r²SCAN predicts that LiAgF2 (R-3m, #166) has a cell volume per atom of 11.8 Å3/atom. r2SCAN+DMFT at 600 K gives ζ-Mn2N a DMFT fractional weight of one magnetic ion species in the states at the poorer gap edge of 0.00 % and a mean long-time local moment on manganese in dynamical mean-field theory of 3.23 μB. HSE gives KCu2AsS3 (P-1, #2) a magnetic moment of 0.00 μB per atom. r²SCAN gives the Cu2ZnGeTeS3(001) surface (Cm, #8) (remark: may be polar) an E_surf of 0.86 J m-2. r²SCAN predicts that SrPd2In (Pnma, #62) has a magnetic moment of 0.00 μB per atom. r²SCAN predicts that the Nd2Mn3Cu9As7(11-20) surface (P-6, #174) has an E_surf of 0.97 J m-2. r²SCAN predicts that the Fe6GeB2(012) surface (C2/m, #12) has an E_surf of 2.13 J m-2. r2SCAN+rVV10 predicts that Zr5Sn3B (P63/mcm, #193) has a magnetic moment of 0.00 μB per atom. r²SCAN gives Ca3(BO3)P (P63/mmc, #194) a shear modulus μ of 49 GPa and a Young's modulus (Y) of 119 GPa. r²SCAN gives the Ba2P7I(010) surface (P21/m, #11) an E_surf of 0.28 J m-2. r²SCAN gives Mn3As2 (C2/m, #12) a ΔE_f of -0.40 eV atom⁻¹. r²SCAN predicts that Sc2Fe (I4/mmm, #139) has a ΔE_f of 0.03 eV atom⁻¹.